First-principles data

Formula, Space group, Case, Method, Result
Zr3S4, "Cmmm, No. 65", -, r2SCAN meta-GGA, magnetic moment per atom 0.00 μ_B/atom
VCuO2, "R-3m, No. 166", -, r2SCAN meta-GGA, calculated smallest direct gap 0.30 eV
orthorhombic palladium disulfide, -, -, r²SCAN+rVV10, incompressibility 53 GPa
Pd4Al3Si, R3, -, "RPA on RPBE's orbitals, for r²SCAN's lowest face", RPA surface energy 1.66 J/m2
Nb8Ti16LiGe16, "P4/m, No. 83", without spin polarization, r2SCAN meta-GGA, atomic volume 16.1 Å³ per atom
Sc4TeS2, "Cmcm, No. 63", -, r2SCAN meta-GGA, atomic volume 20.4 Å³ per atom
BeZnSe2, "I-42d, No. 122", -, a fit to the RPA's screening (on r²SCAN's bands), screening parameter μ 1.24 Å⁻¹
MnNi7Mg24O32, "Pm-3m, No. 221", -, r²SCAN+U, calculated density 4.36 g/cc; ΔE vs. competing phases 2 meV/atom